Simulation summary

compound  space group  system  functional  remark  WF [eV]
beta1-Ni3Si (311)  -  7.3 Å film  LDA  -  5.00
IrSnS4  C2/m, No. 12  sheet, 2 layers  r2SCAN+SOC  -  6.43
ZrCl  P-3m1  sheet, 1 layer  LDA  -  4.71
BeHfSi (11-20)  P6_3/mmc, No. 194  5.5 Å film  PBEsol  -  4.52
KTl (11-20)  P6_3/mmc, No. 194  10.7 Å film  HSE06  -  2.50
Zr4NbC4  I4/m  (001) surface, 7.0 Å film  HSE12s  -  3.62
AlB2P2As  -  (100) film, about 9 Å thick (on the ordered crystal's own axes), with N for the outermost As  r²SCAN  -  4.84
La3GaO  C2/m  (110) surface, 12.4 Å film  PBEsol  -  2.50
IrZn8  -  (100) film, about 8 Å thick ({110} on the underlying cubic axes)  PBEsol  -  3.99
Sc3Rh2  -  (0001) film, about 11 Å thick  MS1  -  2.76
LaAuAs  P63/mmc  (11-20) surface, 6.6 Å film  r²SCAN  -  3.63
Ca3Ni4In4  -  (001) film, about 8 Å thick (on the ordered crystal's own axes)  HISS  doubtful: this k-mesh is coarse for a metal  4.01
MgRh2  -  (10-10) film, about 13 Å thick  vdW-DF-C09  -  3.89
TaSnPt2Se8  Pm  sheet, 1 layer  rVV10  -  5.25
Ru2PtNiAl4 (11-20)  R-3m, No. 166  8.4 Å film  r²SCAN  -  4.94
Mn2Ga5  P4/mbm  (100) surface, 8.7 Å film  PBEsol  -  4.24
Mg2Pt4Pd2B (101)  I4/mmm, No. 139  18.6 Å film  r2SCAN+rVV10  -  5.02
ZrTi3Nb3  -  (001) film, about 15 Å thick (on the ordered crystal's own axes), with Ta for the outermost Zr  optB88-vdW  -  4.01
TaV5W6  -  (001) film, about 13 Å thick ({110} on the underlying cubic axes), with Nb for the outermost V  HSE06  -  4.92
TiNb2Mo3 (010)  Amm2, No. 38  9.1 Å film  r2SCAN+D3(BJ)  -  4.61
PdSn4 (100)  P4/nbm, No. 125  12.9 Å film  PBEsol  -  4.28
YAu2Al2  I4/mmm  (100) surface, 10.2 Å film  TM  -  4.33
Ca2IrZn6 (0001)  P-3m1, No. 164  11.9 Å film  PBEsol  -  4.15
Ba2Cu3O5 (010)  Immm, No. 71  5.9 Å film  HISS  -  4.34